* TiGeSi (Imm2, #44): MACE-MPA-0 (machine-learned potential) (remark: doubtful: it relaxed to a cell whose proportions differ from the given one's by over 8%) E_form -0.3 eV per atom
* CrPSe4 (C2/m): rev-vdW-DF2 E_form -0.2 eV per atom
* Mo3SiC4 (P-43m, #215): GGA-PBEsol (remark: doubtful: it includes the strain energy of another functional's geometry) E_form 0.5 eV per atom
* Mo3Ni2 (C2/m, #12): LDA (remark: doubtful: it includes the strain energy of another functional's geometry) E_form 0.0 eV per atom
* CsRbAg2F6 (I422, #97): MS2 (remark: doubtful: it includes the strain energy of another functional's geometry) E_form -1.8 eV per atom
* PdPt3Ge4 (Pm): GGA-PBEsol E_form -0.5 eV per atom
* Al2CS (R-3m): GGA-PBE E_form -0.4 eV per atom
* Ti2N2O (Cmc21): MACE-MPA-0+D3(BJ) (machine-learned potential) E_form -1.9 eV per atom
* Cd3HgZn4Se8 (R3m): LDA E_form -0.5 eV per atom
* YTaC2 (R-3m): PET-OMAD-S (machine-learned potential) E_form -0.6 eV per atom
* Al3InP2As2 (P1, #1): PET-OMAD-S+D3(BJ) (machine-learned potential) E_form -0.4 eV per atom
* RbNiFeAs2 (I-4m2): LDA (remark: doubtful: it includes the strain energy of another functional's geometry) E_form -0.3 eV per atom
* vacancy-ordered double perovskite rubidium hexachlorostannate(IV) (Fm-3m, #225): SevenNet-l3i5 (machine-learned potential) E_form -1.5 eV per atom; vs experiment: formation enthalpy -1529 kJ/mol (single crystal, 298 K)
* WN (P63mc): PET-OMat-S (machine-learned potential) E_form -0.2 eV per atom; vs experiment: WN (δ, WC-type, P-6m2): formation enthalpy -24.5 kJ/mol, or -0.127 eV/atom (298 K)
* SrSnMoO6 (P312, #149): GGA-PBE (remark: doubtful: it includes the strain energy of another functional's geometry) E_form -2.1 eV per atom
* CoFe (P2/c): GGA-PBEsol E_form 0.0 eV per atom
* PtPd3Ge4 (Cmc2_1, #36): LAK (remark: doubtful: it includes the strain energy of another functional's geometry) E_form -0.3 eV per atom
* Si2GeN4 (P2_1/m, #11): GGA-PBE (remark: doubtful: it includes the strain energy of another functional's geometry) E_form -0.7 eV per atom
* Si4GeSn3 (P2, #3): PET-MAD-S 1.6 (machine-learned potential) E_form 0.1 eV per atom
* TiGe3O8 (Imm2): LDA E_form -2.2 eV per atom
* In2GaSb3 (I-4m2): PBEsol+D3(BJ) (remark: doubtful: it includes the strain energy of another functional's geometry) E_form 0.0 eV per atom
* Au4Ag (R-3m, #166): GGA-PBEsol E_form 0.0 eV per atom
* Sn3SSe5 (Cm, #8), isolated sheet, 1L: PBE+D3(BJ) E_form -0.3 eV per atom
* InTaS2Se2 (P2_1/c, #14): PET-OMAD-S (machine-learned potential) E_form -0.5 eV per atom
* Cd4MgZn3Te8 (I-4m2, #119): PBE+rVV10L (remark: doubtful: it includes the strain energy of another functional's geometry) E_form -0.4 eV per atom
* GaAl2P2As (Imm2, #44): GGA-PBEsol E_form -0.5 eV per atom
* GeSiCSn (Cm, #8): GGA-PBE E_form 0.5 eV per atom
* NaPtInPb (F-43m, #216): LDA (remark: doubtful: it includes the strain energy of another functional's geometry) E_form -0.2 eV per atom
* Ca3MgSi2 (Pn-3m): GGA-PBE E_form -0.3 eV per atom
* ThCr2Si2-type BaRh2As2: LDA E_form -0.8 eV per atom
* ScInN2 (R-3m): PET-OMAD-S (machine-learned potential) E_form -0.9 eV per atom
* Mg10AlIn3 (Cm, #8): r²SCAN (remark: doubtful: it includes the strain energy of another functional's geometry) E_form -0.1 eV per atom